Calculated properties

1. Pb5S2I6 (space group C2/m, monoclinic), sheet, 3 layers: r²SCAN+rVV10 (remark: doubtful) hole effective mass m_h* harmonically averaged over directions 1.096 m₀
2. CsCl-type KF, Cl substitutional on F (ClF), 1 in 16: evGW0@r²SCAN calculated max. energy gap near E_F 10.20 eV, calculated ε(lowest unoccupied) − ε(highest occupied) 10.20 eV; vs experimental value: undoped KF (phase not stated): band gap 10.8 eV (single crystal, direct)
3. rutile CrO2 (space group P42/mnm), (100) surface, 11.0 Å film: r²SCAN average nearest-neighbor distance 1.855 Å, slab thickness between the outermost nuclei 10.67 Å, closest atom–atom distance 1.775 Å
4. CdInGaSiAs4 (space group I-4, tetragonal): GW (G₀W₀@r²SCAN) calculated band gap 1.12 eV
5. Bi2O2Te (space group I4/mmm), Ge substituting for Te, 1 in 5: GGA-PBEsol energy of substitution 2.26 eV
6. (001)-oriented BaZnSn2 surface (space group Cmcm, orthorhombic), 4.7 Å film: HSE06 (remark: doubtful: it includes the strain energy of another functional's geometry) surface formation energy 0.59 J/m2
7. Ba8CuGa2 (space group C2/m), K substituting for Ba (next to 1 Cu and 3 Ga), 12.5% K: r²SCAN (remark: doubtful: two programs disagree under PBEsol) atomic volume change ΔΩ/Ω_0 0.233 %
8. In5GaP3Sb3 (space group P3m1, trigonal), Bi substitutional on Sb (BiSb) (site 1 of 3), 1 in 9: r²SCAN cell length a 4.356 Å, cell parameter along the c axis 21.50 Å, mean distance between the dopant and its 4 nearest neighbours 2.839 Å, atomic volume change ΔΩ/Ω_0 0.486 %